Simulation summary

## AlCrHf (Imma, No. 74)
DFT-HSE06 results
theoretical electronic band gap: 0.00 eV

## Ce₂Se₅Zr (Pnma, No. 62)
DFT-r2SCAN results
theoretical electronic band gap: 0.56 eV

## Co₂InTi₂ (Immm, No. 71)
DFT-r2SCAN results
theoretical electronic band gap: 0.00 eV

## SrB2Se4 (Cc)
DFT-HSE06 results
theoretical electronic band gap: 3.02 eV

## C₅H₃AgO₃ (P2₁/c, No. 14)
DFT-HSE06 results
theoretical electronic band gap: 3.93 eV

## MgHgSe2 (R3m)
GW (G0W0 from r²SCAN) results
theoretical electronic band gap: 1.31 eV

## BaBi₃ (C2/m, No. 12)
r²SCAN+rVV10 results
theoretical electronic band gap: 0.00 eV

## AgHoTe₂ (P-42₁m, No. 113)
DFT-HSE06 results
remark: 4f levels left out
theoretical electronic band gap: 1.41 eV

## CdMg₂S₅Zn₂ (I-4m2, No. 119)
DFT-r2SCAN results
theoretical electronic band gap: 2.81 eV

## Cl₂NaTl (R-3m, No. 166)
DFT-HSE06 results
theoretical electronic band gap: 3.82 eV

## S₅TiU₂ (Pnma, No. 62)
DFT-HSE06 results
theoretical electronic band gap: 0.21 eV

## sodium triniobate (NaNb₃O₈) (Ibam, No. 72)
DFT-HSE06 results
theoretical electronic band gap: 3.79 eV

## C₁₃H₁₈N₄O₂ (P-1, No. 2)
r²SCAN+rVV10 results
theoretical electronic band gap: 3.95 eV

## C₂₂H₂₂N₆O₄ (P-1, No. 2)
DFT-HSE06 results
theoretical electronic band gap: 3.59 eV

## RbCo2MnBr8 (R-3)
DFT-HSE06 results
theoretical electronic band gap: 0.00 eV

## Br₄MgPu (P2/m, No. 10)
DFT-HSE06 results
theoretical electronic band gap: 0.75 eV

## Ag₃F₈Np (I4/mmm, No. 139)
DFT-HSE06 results
theoretical electronic band gap: 0.94 eV

## metavariscite-type InPO₄·2H₂O
DFT-HSE06 results
theoretical electronic band gap: 6.04 eV

## K5OBrCl2 (Immm)
DFT-HSE06 results
theoretical electronic band gap: 2.40 eV

## AcB₂MoO₆ (R-3, No. 148)
DFT-HSE06 results
theoretical electronic band gap: 3.74 eV

## Sc2S (P63mc)
DFT-HSE06 results
theoretical electronic band gap: 0.00 eV

## Br₆LiMo (C2/m, No. 12)
DFT-HSE06 results
theoretical electronic band gap: 1.06 eV

## Mg₂O₇Te₂ (Cm, No. 8)
DFT-HSE06 results
theoretical electronic band gap: 4.49 eV

## Bi₂Cs₂Zr (Ibam, No. 72)
r²SCAN+rVV10 results
theoretical electronic band gap: 0.43 eV

## CsK₂O₈P₂Yb (P-3m1, No. 164)
DFT-HSE06 results
theoretical electronic band gap: 4.40 eV

## AlNOSr (Pca2₁, No. 29)
DFT-HSE06 results
theoretical electronic band gap: 3.34 eV

## F₄InLi (Pbcn, No. 60)
DFT-HSE06 results
theoretical electronic band gap: 6.63 eV

## F₆GaY (C2/m, No. 12)
DFT-HSE06 results
theoretical electronic band gap: 8.52 eV

## F₅K₂Mo (C2/c, No. 15)
DFT-HSE06 results
theoretical electronic band gap: 4.01 eV

## Co₂Ga₃Ni (P4/mmm, No. 123)
DFT-r2SCAN results
theoretical electronic band gap: 0.00 eV

## Mn₂NbO₈Zr (Cmmm, No. 65)
DFT-HSE06 results
theoretical electronic band gap: 0.00 eV

## As₂Ni₂Y (I4/mmm, No. 139)
DFT-r2SCAN results
theoretical electronic band gap: 0.00 eV